| Formula | System | Functional | Remark | Result |
|---|---|---|---|---|
| In-Ga-Zn oxide (amorphous, 1:3:6 metal atomic ratio) | Ga atom (neighbours O at 1.79, 1.84, 1.84 and 1.89 Å; nearest metal Ga at 3.00 Å; 3.64 Å from the defect) at an O vacancy (charge +2; the missing O was bonded to 1 Ga and 3 Zn; nearest metals Zn at 1.7 Å, Ga at 2.3 Å, Ga at 2.6 Å, Zn at 2.8 Å and Zn at 2.8 Å) | HSE06 on r2SCAN geometries | such values missed their lab check; a learned potential made the glass; includes a lasting rearrangement of the glass | ⁷¹Ga quadrupolar coupling constant C_Q 16.5 MHz; quadrupole asymmetry parameter η 0.22 |
| In-Ga-Zn oxide (amorphous, 2:3:1 metal atomic ratio) | Ga atom (bonded to 4 O; 3.78 Å from the defect) at an O vacancy (charge +2; the missing O was bonded to 1 In and 2 Ga; nearest metals Ga at 2.3 Å, Ga at 2.4 Å, In at 2.6 Å, Zn at 2.8 Å and Ga at 3.1 Å) | LAK on r2SCAN geometries | such values missed their lab check; a learned potential made the glass; includes a lasting rearrangement of the glass; the sign means little, as η is near 1 | ⁷¹Ga quadrupolar coupling constant C_Q 18.1 MHz |